Crystal, Case, Theory, Remark, Nuclear quadrupole coupling constant C_Q of ¹⁷O [MHz]
amorphous InGaZnO_x (In/Ga/Zn molar ratio 3/1/2), "O atom (bonded to 1 In, 1 Ga and 1 Zn; 3.88 Å from the defect) at interstitial H (charge -1; as a hydroxyl; nearest metals Ga at 2.3 Å, In at 2.6 Å, In at 2.8 Å, In at 2.8 Å and Ga at 3.0 Å)", HSE06 on r²SCAN geometries, "such values missed their lab check; a learned potential made the glass; it may ionize in a larger cell; metals trap two of the electrons, and in HSE06 such forms are almost never as stable as charge +1", 5.01